Calculations on CuAl2 in I4/mcm (C16 structure, in shear on (110) along [001], other stresses relaxed) with r2SCAN yield a length of the most stretched Al–Al bond at 0% shear strain of 2.850 Å, a length of the most stretched Al–Al bond at 1.4% shear strain of 2.849 Å, a length of the most stretched Al–Al bond at 3.5% shear strain of 2.850 Å, a length of the most stretched Al–Al bond at 7% shear strain of 2.861 Å, a length of the most stretched Al–Al bond at 10.5% shear strain of 2.881 Å and a length of the most stretched Al–Al bond at 14% shear strain of 2.919 Å. With r2SCAN, we obtain for Al3Sc (scandium trialuminide) in Pm-3m (L12 structure, tension along [100] at a constant pressure of 4 GPa, other stresses relaxed, stress and strain taken relative to the hydrostatic state) a length of the most stretched Al–Al bond at 12.5% tensile strain of 3.008 Å.